First-principles data

crystal & space group & experimental value & method & remark & formation energy from the elements [eV atom⁻¹] \\
\hline
tetragonal HfPd$_{2}$In & P4/mmm, No. 123 & - & OFR2 & doubtful: it includes the strain energy of another functional's geometry & -0.65 \\
CdS & R3m & CdS (greenockite, P63mc): formation enthalpy = -0.839 eV/atom (298.15 K) & DFT (LDA) & doubtful: it includes the strain energy of another functional's geometry & -0.66 \\
rhombohedral La$_{2}$S$_{3}$ & R$\bar{3}$c, No. 167 & La2S3 (phase not stated): formation enthalpy = -306.8 kcal/mol (298 K) & DFT-HSE06 & - & -2.37 \\
LuAg5 & C2/m & - & PET-OMAD-S (machine-learned potential) & doubtful: it relaxed to a cell whose proportions differ from the given one's by over 8% & -0.10 \\
cerium gallate & Pnma & - & SevenNet-l3i5 (machine-learned potential) & - & -2.57 \\
orthorhombic Sc$_{2}$S$_{3}$ & Fddd, No. 70 & formation enthalpy = -1171.5 kJ/mol, or -2.4284 eV/atom (298 K) & PET-MAD-S 1.6 (machine-learned potential) & - & -2.24 \\
tetragonal Ir$_{4}$Co$_{5}$ & I4/mmm, No. 139 & - & PET-OMat-S (machine-learned potential) & - & 0.03 \\
Y5Mo2S12 & C2/m & - & DFT-PBEsol & - & -1.58 \\
orthorhombic Ca$_{8}$Bi$_{3}$AsO$_{2}$ & Amm2, No. 38 & - & DFT-r2SCAN & - & -1.79 \\
tetragonal MnCo$_{4}$Ge$_{6}$ & I$\bar{4}$2m, No. 121 & - & DFT-HSE06 & doubtful: it includes the strain energy of another functional's geometry & -0.02 \\
orthorhombic Sr$_{3}$CaPd$_{4}$P$_{4}$ & Pmm2, No. 25 & - & DFT-PBEsol & - & -1.04 \\
orthorhombic Ca$_{2}$Au$_{3}$Al$_{4}$Si$_{2}$ & Cmmm, No. 65 & - & DFT-r2SCAN & - & -0.63 \\